First-principles data

[r²SCAN] Ga₈ON₇ in P3m1: mass per unit volume = 5.99 g/cm3, formation energy with respect to competing phases = 115 meV/atom, cohesive energy per atom = 4.37 eV/atom, DOS at the Fermi level = 0.08 per eV per atom
[r²SCAN] Co4Al2O9 in P-3c1, (01-11) surface, no spin: surface formation energy = 2.40 J/m²
[DD-r²SCANH with spin-orbit coupling] Rb₅SnP₃ in Pnma: lowest direct band-to-band transition energy minus band gap in DD-r2SCANH = 0.00 eV
[AMSET without the carriers' screening of phonons (r²SCAN's bands fitted to HSE06's, with spin-orbit coupling)] LaPdBi in F-43m, temperature: 300, bands: hse06, carriers: holes, doping: 19: p-type carrier mobility at room temperature computed with AMSET = 971 cm²/(V s), μ_h (AMSET, 300 K, second-best axis) = 971 cm²/(V s), Fröhlich scattering fraction for holes in the impurity-free crystal at room temperature = 95 %, polar optical phonon scattering rate of holes in the pure crystal at room temperature = 7.2 per ps, AMSET-calculated mobility at room temperature for a hole concentration of 10¹⁹ cm⁻³ = 505 cm²/(V s), AMSET-predicted p-type electrical conductivity at a carrier density of 10¹⁹ cm⁻³ and T = 300 K = 810 S/cm